With BEEF-vdW, we obtain for In₂Al₂GaN₄As (Imm2) a volume per atom of 14.8 Å³ per atom.